MS2 predicts that CaLa₃InSnGe₄ (Pm) (remark: doubtful: it includes the strain energy of another functional's geometry) has a formation energy of -0.80 eV per atom. PBEsol gives Cu at the Au position (Cu(Au)) (14-fold site) in CaAu₆Si₂ (calcium gold silicide) (P4/mmm) (1 in every 24 substituted) a density of states within about 0.4 eV of the Fermi level of 0.299 states/eV per atom. HSE06 predicts that Ag substituting for Rh in BaRh2Zn (R-3m) (25% Ag) has a density of states within about 0.4 eV of the Fermi level of 0.352 states/eV per atom. LDA gives Zr at the In position (Zr(In)) (site 2 of 2) in indium antimonide-IV (Cmcm) (1 in every 12 substituted) a density of states within about 0.4 eV of the Fermi level of 0.427 states/eV per atom. r²SCAN predicts that the Pt-Pd-Co compound Pt₅PdCo₆ (Immm) has a magnetic moment of 1.22 μB per atom. PBEsol predicts that Ti8RuIr15Al8 (I-4m2) has a density of states within about 0.4 eV of the Fermi level of 0.278 states/eV per atom. HSE06 predicts that Ba2Ag3In6 (P31m) has a density of states within about 0.4 eV of the Fermi level of 0.421 states/eV per atom. PBEsol gives Lu₂Cr₂CSi₂ (Fmmm) a density of states within about 0.4 eV of the Fermi level of 0.772 states/eV per atom.